DFT results

La- and Cl-doped o-ZrO$_2$ (Pca2₁), La on 6.25% of cation sites and Cl on 3.12% of anion sites, stress-free, one quasi-random Zr30La2O62Cl2 cell
functional: DFT-LDA
remark: not checked against measurements
mean optical permittivity: 5.53

α-cristobalite SiO2(101) with 4.9 single silanols per nm², reaction Y-O-H* + AlMe3 → Y-O-AlMe2* + CH4 (next cycle's ligand exchange; following O-H* + YCp3 → O-Y(C5H5)2* + CpH and then O-Y(C5H5)2* + H2O → O-Y(C5H5)(OH)* + CpH and then O-Y(C5H5)(OH)* + H2O → O-Y(OH)2* + CpH; the grafted Y is bonded to three O and one OH of the surface), 1.63 nm² cell
functional: r²SCAN+rVV10
remark: a surface group had already gained or lost an atom, unlike in the equation; the starting fragment isn't quite the equation's
length of the new Al-O bond in the product: 1.72 Å

β-Si$_3$N$_4$(0001) with 6.0 NH$_2$/nm² and 6.0 NH/nm², band of the antisymmetric N-C stretch of CH3 bonded to N (one mode per cell) at the reacting site after the step N-Hf(NH2)(NMe2)2* + NH3 → N-Hf(NH2)2(NMe2)* + HNMe2 (earlier: Hf(NMe2)4 binds at N-H and loses NMe2 as HNMe2, then NH3 replaces the grafted group's NMe2 with NH2, releasing HNMe2), 1.5 nm² cell
functional: rev-vdW-DF2
remark: the product may have lower forms
mean length of the stretching bonds: 1.452 Å

a single F adatom on Pt(111)
functional: DFT (PBEsol)
remark: the same calculation in r2SCAN+rVV10 missed its lab check on barriers
hopping diffusion barrier in the easiest direction: 0.195 eV

Y segregated to the Σ3(110) twist grain boundary of bcc Mo, one solute atom per 0.84 nm²
functional: r2SCAN meta-GGA
remark: not checked against measurements
free-surface segregation energy from a substitutional site in bulk Mo (negative if bound) (solute at its most stable site on either fracture surface): -2.71 eV

SiH$_2$I adsorbate on Si-terminated NbSi$_2$(10$\bar{1}$2) bearing 16.3 F atoms nm⁻², 1.53 nm² cell
functional: rev-vdW-DF2
remark: this method missed its lab check on clean surfaces; the surface itself rearranges; the layer rearranges into a higher form than its reference, and a lower one may exist; an adsorbed state may be short-lived; a bond is so stretched that an adsorbate may be little more than its pieces; the layer has a lower arrangement that the search missed; may include a further rebuilding of the surface; the clean surface was searched harder than the layer
change in adsorption energy from the clean surface (positive if weaker): 1.71 eV

SiH(GeH$_3$)$_2$-H cluster modelling SiGe, with its Si-H bond oxidized by H$_2$O$_2$ + HCl in aqueous solution, 3 further explicit waters, etchant at 1 mol/L, its parts already together, one-step oxidation
functional: r²SCAN-D4/SMD//B3LYP-D4
remark: this method missed its lab check
Gibbs energy barrier at 25 °C (largest rise from the reactants or any minimum reached first): 86.5 kJ/mol
log10 of the Eyring rate per bond in s⁻¹ (25 °C, 1 mol/L of preassociated etchant): -2.4

zircon (ZrSiO$_4$), Ge hopping between interstitial positions, path: the lowest for long-range travel along one line, charge 0
functional: r2SCAN meta-GGA
remark: a rival form or path lies close; not checked against measurements
migration volume (positive if pressure raises the barrier): 0.8 Å³
slope of the migration barrier with tensile biaxial strain in the (001) plane: -57 meV/%
slope of the migration barrier with tensile strain under uniaxial stress along [100] (minimum over orientations): -38 meV/%
slope of the migration barrier with tensile strain under uniaxial stress along [100] (maximum over orientations): -16 meV/%

bilayer of α-In2Se3-type Al2Se3 (fourfold side down) on α-In2Se3-type Al2Se3 (fourfold side up) sliding from AcBbA BaAcB to AcBbA CbBaC stacking, sites lettered from the bottom, anions in capitals
functional: optB86b-vdW
remark: not checked against measurements; sensitive to the choice of valence shells
interlayer binding energy (in AcBbA CbBaC stacking): 19.29 meV/Å²
peak interlayer shear stress (out of AcBbA CbBaC stacking): 295 MPa

amorphous ternary oxide containing indium and zinc in a mole ratio of 1 to 3, In atom (bonded to 6 O; 3.77 Å from the defect) at an O vacancy with one H 3.7 Å away (charge -1; as H on metal; the missing O was bonded to 4 Zn; the metals nearest to the vacant site are Zn at 1.3 Å, Zn at 1.7 Å, Zn at 1.7 Å, Zn at 2.8 Å and In at 3.3 Å)
functional: r2SCAN meta-GGA
remark: not checked against measurements; a learned potential made the glass; it may ionize in a larger cell; metals trap two of the electrons, and in HSE06 such forms are almost never as stable as charge +1; includes a lasting rearrangement of the glass; without the cell's charged background, about 0.2 eV higher per unit of positive charge; with the core hole its sign may differ
initial-state In 1s binding-energy shift (relative to its element's mean in the defect-free film): -0.12 eV
initial-state In 1s binding-energy shift (relative to the same atom without the defect): 0.08 eV

glassy Ga$_2$O$_3$, reaction Ga-O + NH3 → Ga-NH2 + H-O of one molecule with one Ga-O bond, at one 1.84 Å bond picked as typical, with the attacked Ga bonded to 4 O, and the leaving O to 3 Ga at angles of 114° and 114° to the bond
functional: transition-state theory on r²SCAN+rVV10
remark: not checked against measurements; a learned potential made the glass; other bonds change too; may be several orders of magnitude too high; the search is unsure in glasses with a metal; the attacked bond doesn't fully break; includes a lasting rearrangement of the glass; no tunnelling or back reaction
log10 of the rate per bond in s⁻¹ (in equilibrium with the gas at 1 bar, 25 °C): -37.1

2H-phase MoSe$_2$ (P63/mmc) with 6.25% substitution of I for Se (dopant density 2.0×10²¹ cm⁻³), bulk layered crystal, periodic array of neutral dopants, at the undoped r2SCAN+rVV10 lattice, no spin-orbit coupling
functional: r²SCAN on r²SCAN+rVV10 geometries
remark: not checked against measurements; one dopant per cell can't show mixed charge states
number of free electrons per dopant: 1